Calculated properties

When Ca<sub>3</sub>MgS<sub>4</sub> (P4/mmm, #123) is calculated with DFT-r2SCAN, the atomic volume is 21.9 Å^3/atom.

We ran DFT-r2SCAN on La4CoSn2 (I4/mmm) and found that its atomic volume is 31.8 Å^3/atom.

We ran r2SCAN+rVV10 on BiAlTe3 (P21/m) and found that its atomic volume is 36.6 Å^3/atom.

When Mg2Pd3Ga (P-3m1) is calculated with DFT-r2SCAN, the atomic volume is 15.1 Å^3/atom.

When Ba3MgSn2O9 (P-3m1) is calculated with DFT-r2SCAN, the atomic volume is 14.1 Å^3/atom.

When Cs<sub>2</sub>SrPu<sub>2</sub>O<sub>7</sub> (I4/mmm, #139) is calculated with DFT-r2SCAN, the atomic volume is 18.4 Å^3/atom.

When LaCuMgFeO<sub>6</sub> (Pc, #7) is calculated with r2SCAN+U, the atomic volume is 11.1 Å^3/atom.

We ran DFT-r2SCAN on PtAuF<sub>6</sub> (C2/c, #15) and found that its atomic volume is 15.1 Å^3/atom.

We ran DFT-r2SCAN on RbNa<sub>2</sub>AsO<sub>4</sub> (I-42m, #121) and found that its atomic volume is 15.6 Å^3/atom.

When BaNdMn<sub>2</sub>O<sub>6</sub> (P4/mmm, #123) is calculated with r2SCAN+U, the atomic volume is 11.8 Å^3/atom.

We ran DFT-r2SCAN on K<sub>2</sub>VOF<sub>5</sub> (Cm, #8) and found that its atomic volume is 16.4 Å^3/atom.

We ran DFT-r2SCAN on La<sub>4</sub>InGa (C2/m, #12) and found that its atomic volume is 30.9 Å^3/atom.